Simulation summary

- bare α-Al2O3 (0001) substrate, N atom (in C3H8N; bonded to 2 C, and to Al of the surface) of the adsorbed product of the step Hf(NEtMe)4 → Hf(NEtMe)3* + NEtMe*, coverage 0.73 per nm²: HSE06 ΔSCF on r2SCAN+rVV10 geometries (remark: not checked against measurements; the product may have lower forms) N 1s CLS (reference: N bound to 2 C and 1 Hf in gas-phase TEMAHf) -1.41 eV
- interstitial H in amorphous In-Ga-Zn oxide (In:Ga:Zn = 3:1:1): HSE06 hybrid DFT (remark: a learned potential made the glass; not checked against measurements; only 6 of 32 sites gave a value; a larger cell would probably lower r2SCAN's barrier at most sites) σ of the lowest single-hop energy barrier over sites, metal-bound H → hydroxyl, charge -1 0.30 eV
- gaseous Zr(vinyl)(OMe)3, name: trimethoxo(vinyl)zirconium: ωB97M-V without VV10//ωB97X-D3(BJ) (remark: not checked against measurements) mean static electronic polarizability volume α′ 18.3 Å^3
- SiMe3(NHSiMe3) adsorbed on Si(100)-(2×1), with one Cl on each dimer atom, coverage 0.85 per nm², intact: rev-vdW-DF2//r2SCAN+rVV10 (remark: not checked against measurements) adsorption energy (negative if bound) -0.46 eV
- bare Mo(110), reaction MoO2Cl2 → MoO2Cl* + Cl* at a full inhibitor layer of pyrrole (bound by pyrrole → C4H4N* + ½ H2; 4.6 per nm²), 1.54 nm² cell: optB88-vdW//r2SCAN+rVV10 (remark: not checked against measurements; the inhibitors move aside, over an unknown barrier; the top may be a constrained point on the way into the layer) apparent barrier (transition state vs. separated reactants) -0.54 eV
- bare W(110), reaction Mo(CO)6 → Mo(CO)5* + CO* at a full inhibitor layer of 3-hexyne (bound by hexyne → C6H9* + ½ H2; 3.4 per nm²), 1.48 nm² cell, gas at 10 Pa: transition-state theory on optB88-vdW//r2SCAN+rVV10 (remark: not checked against measurements; a structure isn't fully relaxed; from a constrained structure, not a true saddle; other bonds change too; with estimated vibrations) log10 of the back-reaction rate constant in s⁻¹ at 250 °C -0.9
- bixbyite indium oxide, H interstitial (H_i), charge +1, C1 symmetry, local vibrational mode: the 3rd highest of 4, a bend or wag of H across its bond to O: RPBE at r2SCAN's lattice ν_harm 874 1/cm
- LaF3 (0001) surface, ligand transfer F* + In(CH3)3 → CH3* + InF(CH3)2, which hands CH3 to a top La atom (originally bonded to 9 F), 1.33 nm² cell: RPBE//r2SCAN+rVV10 (remark: r2SCAN+rVV10 missed its lab check on barriers; no saddle was found) forward activation barrier starting from the adsorbed reactant 1.55 eV
- 4H-SiC in P63mc, Zn on Si's site, 4H polytype, charge 0, spin 1, on the hexagonal site of Si, about Cs symmetry, nucleus: Zn with 4 C at 1.96 to 2.12 Å, part of the defect, 2.12 Å from the atom with the most spin: HSE06 hybrid DFT (remark: the isotropic part lacks core polarization) smallest-magnitude principal value of the ⁶⁷Zn hyperfine tensor -38.0 MHz, middle ⁶⁷Zn A-tensor principal value (ordered by magnitude) -38.3 MHz, ⁶⁷Zn HFC tensor eigenvalue of greatest magnitude -56.0 MHz
- clean Cu2O(111) surface, ordered monolayer of the phosphonic acid C10H6F17O3P (R-PO(OH)2 → RPO3H* + H*, R = 1H,1H,2H,2H-perfluorodecyl, H* on a surface anion), 2.15 molecules per nm², 2 per cell: r2SCAN+rVV10 on rev-vdW-DF2 geometries (remark: not checked against measurements; a non-stoichiometric surface may be more stable; a proton has passed between the heads, so the equation gives their average form; includes a rearrangement of the surface) reaction energy per molecule relative to the uncoated surface and gas-phase molecules (negative = favorable) -3.26 eV
- the reaction cyclo[CH2CH2CH2CHCH2CH2CHCH]* → cod* + H* on Ru(0001), cod: 1,5-cyclooctadiene: harmonic transition-state theory on RPBE//rev-vdW-DF2 log10 kf(200 °C) in s⁻¹ 7.4, log10 kf(300 °C) in s⁻¹ 8.4, log10 kf(400 °C) in s⁻¹ 9.2, lg(k_rev/s⁻¹) at 300 °C, site-normalised, unit coverages 5.7
- amorphous InGaZnO_x (In/Ga/Zn molar ratio 2/1/1), O atom (bonded to 3 In and 1 Ga; to 4 In without the defect; 2.51 Å from the defect) at interstitial H (charge -1; as a hydroxyl; nearest metals In at 2.5 Å, In at 2.7 Å, Zn at 2.7 Å, In at 2.8 Å and Ga at 3.0 Å): r2SCAN meta-GGA (remark: not checked against measurements; a learned potential made the glass; metals trap two of the electrons, and in HSE06 such forms are almost never as stable as charge +1; includes a lasting rearrangement of the glass; without the cell's charged background, about 0.2 eV higher per unit of positive charge; with the core hole its sign may differ) O 1s binding energy shift without final-state effects, relative to the O average in the defect-free film -0.16 eV, O 1s binding energy shift without final-state effects, relative to the same atom in the absence of the defect -0.18 eV